When Cd2Hg3Te5 (R3m) ((0001)-plane biaxial strain: -3%, cell clamped out of plane) is calculated with N12, the strain energy per atom is 20.09 meV atom⁻¹ and the avg. in-plane stress (+ = tension) is -3.092 GPa.